Simulation summary

formula & space group & system & functional & remark & result \\
\hline
VSi$_{2}$ & - & (0001) film, thickness ≈ 10 Å, Nb substituted for the outermost V & GGA-PBEsol & doubtful & avg. NN distance r$_{NN}$ 2.493 Å; vertical distance between the top and bottom atoms 8.569 Å; first-neighbor distance from a substitutional site to the film's host atoms 2.549 Å \\
RuGe$_{2}$ & - & (111) film, thickness ≈ 14 Å, Ir substituted for the outermost Ge & GGA-PBEsol & - & avg. NN distance r$_{NN}$ 2.478 Å; vertical distance between the top and bottom atoms 10.78 Å; first-neighbor distance from a substitutional site to the film's host atoms 2.423 Å \\
fully lithiated graphite (LiC$_{6}$) & - & (10$\bar{1}$0) facet, 11.2 Å thick film & GGA-PBE & - & avg. NN distance r$_{NN}$ 1.516 Å; extent of the slab's atomic coordinates along the surface normal 9.860 Å; minimum distance between any two atoms 1.301 Å \\
Li$_{2}$ZrN$_{2}$(10$\bar{1}$1) surface & P$\bar{3}$m1, trigonal & 7.5 Å thick film & GGA-PBEsol & - & avg. NN distance r$_{NN}$ 1.940 Å; extent of the slab's atomic coordinates along the surface normal 8.858 Å; minimum distance between any two atoms 1.837 Å \\
Bi2Te2Se & R-3m & sheet, 2 layers & PBE+D3(BJ) & - & avg. NN distance r$_{NN}$ 3.054 Å; vertical distance between the top and bottom atoms 17.18 Å; average layer spacing d$_{avg}$ 9.942 Å \\
HfZr2N3 & I4/mmm & (110) surface, 9.1 Å film & GGA-PBEsol & - & avg. NN distance r$_{NN}$ 2.193 Å; extent of the slab's atomic coordinates along the surface normal 6.948 Å; minimum distance between any two atoms 2.102 Å \\
AsBrCd$_2$ & P3m1 & (11-20) face, 9.0 Å thick film & GGA-PBE & - & avg. NN distance r$_{NN}$ 2.631 Å; extent of the slab's atomic coordinates along the surface normal 7.791 Å; minimum distance between any two atoms 2.549 Å \\
NiAg$_{3}$(1 1 1) surface & Pm$\bar{3}$m, cubic & 4.5 Å thick film & GGA-PBEsol & - & avg. NN distance r$_{NN}$ 2.618 Å; extent of the slab's atomic coordinates along the surface normal 2.375 Å; minimum distance between any two atoms 2.618 Å \\
PbGeCSi & P3m1 & (11-20) surface, 7.6 Å film & GGA-PBEsol & - & avg. NN distance r$_{NN}$ 2.067 Å; extent of the slab's atomic coordinates along the surface normal 6.865 Å; minimum distance between any two atoms 1.765 Å \\
Ti$_{2}$N$_{2}$O(0 1 0) surface & Cc, monoclinic & 10.2 Å thick film & r²SCAN & - & avg. NN distance r$_{NN}$ 1.882 Å; extent of the slab's atomic coordinates along the surface normal 9.453 Å; minimum distance between any two atoms 1.832 Å \\
LaAlTe$_{3}$(1 0 0) surface & I$\bar{4}$m2, tetragonal & 8.8 Å thick film & GGA-PBEsol & - & avg. NN distance r$_{NN}$ 2.740 Å; extent of the slab's atomic coordinates along the surface normal 10.68 Å; minimum distance between any two atoms 2.572 Å \\
YScInN$_{3}$(0 1 0) surface & Imm2, orthorhombic & 7.0 Å thick film & r²SCAN & - & avg. NN distance r$_{NN}$ 2.293 Å; extent of the slab's atomic coordinates along the surface normal 4.708 Å; minimum distance between any two atoms 2.239 Å \\